Calculated properties

crystal & case & method & remark & result \\
\hline
t-Hf0.5Zr0.5O2 (101) slab in vacuum (P42/nmc, 5 cation layers) & 3.6 × 3.6 × 5.2 Å cell setting, Hf/Zr ordered in alternate layers, substitutional NH on 4 O site(s) per 45 Å² of each surface & r2SCAN+rVV10 & not checked against measurements; sensitive to the arrangement of H & percentage change from bulk in the separation of cation layers 1 and 2 (labelled from the surface whose vacuum level is higher) -2.1 %; percentage change from bulk in the separation of cation layers 2 and 3 (labelled from the surface whose vacuum level is higher) 1.4 %; percentage change from bulk in the separation of cation layers 3 and 4 (labelled from the surface whose vacuum level is higher) 1.6 %; percentage change from bulk in the separation of cation layers 4 and 5 (labelled from the surface whose vacuum level is higher) -1.9 % \\
free-standing HfO2(111) (rhombohedral R3 parent phase, thickness of 5 cation layers) & orientation indexed to a 5.1 × 5.1 × 5.1 Å cell, 1 HF taken up at each surface in every 44 Å² lateral cell, face naming from the as-cut polarization & r2SCAN+rVV10 & not checked against measurements; the film left that phase as it relaxed, and what it became depends on the search & relative change in interlayer spacing from the bulk value for cation layers 1 and 2 (layer 1 at the positive face of the polarisation) -2.2 %; relative change in interlayer spacing from the bulk value for cation layers 2 and 3 (layer 1 at the positive face of the polarisation) -1.6 %; relative change in interlayer spacing from the bulk value for cation layers 3 and 4 (layer 1 at the positive face of the polarisation) -1.6 %; relative change in interlayer spacing from the bulk value for cation layers 4 and 5 (layer 1 at the positive face of the polarisation) -2.2 % \\
unsupported (11-20) slab of corundum-type α-Al2O3 (space group R-3c) containing 6 cation layers & both surfaces with 1 × (2 Cl in place of one O) per 36 Å² cell each, indexed to a 4.8 Å × 4.8 Å × 13.0 Å cell & r2SCAN+rVV10 & not checked against measurements & expansion (+) or contraction (−) of the 1–2 cation layer spacing relative to bulk (numbering starts at the outermost layer, both faces averaged) 5.2 %; expansion (+) or contraction (−) of the 2–3 cation layer spacing relative to bulk (numbering starts at the outermost layer, both faces averaged) 0.2 %; expansion (+) or contraction (−) of the 3–4 cation layer spacing relative to bulk (numbering starts at the outermost layer, both faces averaged) 0.0 % \\
(001)-cut slab of alpha-PbO2-type GeO2 (Pbcn) with 6 cationic layers and vacuum on both sides & Miller indices referred to a 4.3 × 5.3 × 4.8 Å cell, clean surface & r2SCAN+rVV10 & this method missed its lab check & expansion (+) or contraction (−) of the 1–2 cation layer spacing relative to bulk (numbering starts at the outermost layer, both faces averaged) 0.6 %; expansion (+) or contraction (−) of the 2–3 cation layer spacing relative to bulk (numbering starts at the outermost layer, both faces averaged) 0.6 %; expansion (+) or contraction (−) of the 3–4 cation layer spacing relative to bulk (numbering starts at the outermost layer, both faces averaged) -0.1 % \\
(0001)-cut slab of B4 (wurtzite, P63mc) GaN with 10 cationic layers and vacuum on both sides & (2×2) cell, OH⁻(ads) on the (+) face, H⁺(ads) on the (−) face, 3 of each per 35 Å² & r2SCAN+rVV10 & not checked against measurements & relative change in interlayer spacing from the bulk value for cation layers 1 and 2 (layer 1 at the positive face of the polarisation) 8.4 %; relative change in interlayer spacing from the bulk value for cation layers 2 and 3 (layer 1 at the positive face of the polarisation) -0.3 %; relative change in interlayer spacing from the bulk value for cation layers 3 and 4 (layer 1 at the positive face of the polarisation) 0.0 %; relative change in interlayer spacing from the bulk value for cation layers 4 and 5 (layer 1 at the positive face of the polarisation) 0.0 %; relative change in interlayer spacing from the bulk value for cation layers 5 and 6 (layer 1 at the positive face of the polarisation) -0.1 % \\